fluorite CaF<sub>2</sub>, Sn diffusing interstitially, path: the lowest for long-range travel, charge +2 by r2SCAN (remark: depends on the cell's size; a rival form or path lies close; it may have changed its form; not checked against measurements) → migration barrier at +2% biaxial strain in the (001) plane in the most favourable orientation 2.484 eV
otherwise H-terminated Ge(110), gain peak (mostly the antisymmetric C-H stretch of CH3 bonded to Si) in the infrared difference spectrum (after less before, reacting groups only, field normal to the surface, 20 cm-1 line width) of the step SiH3CH3(g) → SiH2CH3* + H* (at two bonded surface atoms (bare Ge and bare Ge)), 1.4 nm² cell by r²SCAN+rVV10 (remark: not checked against measurements; the product may have lower forms) → infrared intensity gained (per cell, as that of one line of the same height) 2.4 km/mol
β-Si<sub>3</sub>N<sub>4</sub> in P6<sub>3</sub>/m, Al at the Si position complexed with a Si-on-N antisite defect (Al<sub>Si</sub>–Si<sub>N</sub>), on the N site with 3 Si neighbours at a mean 1.73 Å, net spin 0 μB at charge +2 and 1 μB at charge +1 by r2SCAN (remark: it has rearranged away from the named sites; one charge is never the lowest (negative U); such values missed their lab check) → relaxation energy (charge +2, from the geometry of charge +1) 1.54 eV, Huang Rhys factor (charge +2, from the geometry of charge +1) 37, effective phonon energy (charge +2, along the +2/+1 configuration coordinate) 38 meV, relaxation energy (charge +1, from the geometry of charge +2) 1.50 eV, Huang Rhys factor (charge +1, from the geometry of charge +2) 48, effective phonon energy (charge +1, along the +2/+1 configuration coordinate) 28 meV
saddle-point geometry for O migrating into the stepped Ru(10-15) surface, the most weakly bound atom of an adsorbed layer of 4.9 O atoms/nm² (5 per cell), with the others left on the surface, between its most stable site on the surface and that up to 2.15 Å deep by rev-vdW-DF2 → height of O above the clean surface's top atoms -0.48 Å, distance from O to the nearest Ru 1.95 Å, distance from O to the nearest other O of the layer 2.65 Å, Bader charge of O -0.89 e
amorphous mixed oxide of indium, gallium and zinc in the atomic proportions 1:2:1, O atom (bonded to 2 Ga and 1 Zn at 1.86 to 2.02 Å), defect-free, quenched sample 7 by HSE06 on r²SCAN geometries (remark: such values missed their lab check; a learned potential made the glass; the sign means little, as η is near 1) → quadrupole coupling C_Q of ¹⁷O 3.73 MHz
amorphous In-Ga mixed oxide with a molar In-to-Ga ratio of 1:5, Ga atom (bonded to 6 O; 3.74 Å from the defect) at an O vacancy holding one H (charge -1; as H on metal; the missing O was bonded to 1 In and 2 Ga; nearest metals Ga at 1.6 Å, Ga at 2.0 Å, In at 2.2 Å, Ga at 3.3 Å and Ga at 3.3 Å) by r2SCAN (remark: such values missed their lab check; a learned potential made the glass; metals trap two of the electrons, and in HSE06 such forms are almost never as stable as charge +1) → quadrupole coupling C_Q of ⁷¹Ga 7.8 MHz, field-gradient asymmetry η 0.22
amorphous mixed oxide of indium, gallium and zinc in the atomic proportions 5:1:3, Zn atom (bonded to 4 O; 2.97 Å from the defect) at an O vacancy (charge 0; the missing O was bonded to 3 In and 1 Zn; nearest metals Zn at 1.7 Å, In at 2.0 Å, In at 2.2 Å, In at 2.8 Å and Zn at 3.0 Å) by HSE06 on r²SCAN geometries (remark: such values missed their lab check; a learned potential made the glass; it may ionize in a larger cell) → quadrupole coupling C_Q of ⁶⁷Zn -28.6 MHz
amorphous mixed oxide of indium, gallium and zinc in the atomic proportions 5:1:6, Ga atom (bonded to 4 O; 1.68 Å from the defect) at an O vacancy (charge 0; the missing O was bonded to 2 In and 1 Ga; nearest metals In at 1.6 Å, Ga at 1.7 Å, In at 2.4 Å, Zn at 3.3 Å and In at 3.6 Å) by HSE06 on r²SCAN geometries (remark: such values missed their lab check; a learned potential made the glass; it may ionize in a larger cell) → quadrupole coupling C_Q of ⁷¹Ga 11.1 MHz
reaction Pt(CH2CHCH2)2* → Pt(CH2CHCH2)* + CH2CHCH2* on Si-terminated PtSi(011) (axes b < a < c) precovered with 5.7 I per nm², 1.58 nm² cell by rev-vdW-DF2 (remark: this method missed its lab check on clean surfaces' barriers; the surface itself rearranges; the layer rearranges into a higher form than its reference, and a lower one may exist; an adsorbed state may be short-lived) → activation barrier from the adsorbed reactant 0.27 eV
Si(100)-(2×1) with 0.5 ML OH and 0.5 ML H (one of each on every dimer, OH all on one side of the row), band of the umbrella of CH3 bonded to N (3 modes per cell) at the reacting site after the step O-H* + Hf(NEtMe)4 → O-Hf(NEtMe)3* + HNEtMe, 1.2 nm² cell by PBEsol (remark: not checked against measurements; the product may have lower forms) → infrared intensity (per cell, field normal to the surface) 0.8 km/mol
wurtzite AlN, O at the N position complexed with Y at the Al position (O<sub>N</sub>–Y<sub>Al</sub>), charge 0, spin 1/2, about C1 symmetry, nucleus: N with 4 Al at 1.87 to 1.90 Å, 1.9 Å from the atom with the most spin by HSE06 (remark: this charge is never the stable one) → principal ¹⁴N hyperfine value (smallest in size) 33.5 MHz, principal ¹⁴N hyperfine value (middle in size) 33.7 MHz, principal ¹⁴N hyperfine value (largest in size) 40.1 MHz, core-polarization part of the isotropic ¹⁴N hyperfine coupling -1.43 MHz
SiMe3Cl adsorbed on a free monolayer of MoSe2, coverage 0.66 per nm², intact by r²SCAN+rVV10 → deformation energy of the surface 0.00 eV, deformation energy of the adsorbate 0.00 eV, interaction energy of the deformed adsorbate and surface -0.37 eV, nonlocal dispersion term of the adsorption energy -0.29 eV